rev-vdW-DF2 predicts that an ordered monolayer of the phosphonic acid C11H25O4P (R-PO(OH)2 → RPO3H* + H*, R = 11-hydroxyundecyl, H* on a surface anion) on (001) face of bare monoclinic HfO2 (remark: this kind of calculation missed its lab check; at one density or more, includes a rearrangement of the surface; at one density or more, protons moved, so the layer isn't quite the equation's product) has a packing density with the lowest energy per molecule (out of 2.53 and 3.79) of 2.53 molecules/nm².

BEEF-vdW on rev-vdW-DF2 geometries predicts that an ordered monolayer of the carboxylic acid C11H5F17O2 (R-COOH → RCOO* + ½ H2, R = 1H,1H,2H,2H-perfluorodecyl) on clean Ru(0001) single-crystal surface (remark: this kind of calculation missed its lab check) has a packing density with the lowest energy per molecule (out of 2.27, 2.65 and 3.17) of 2.65 molecules/nm².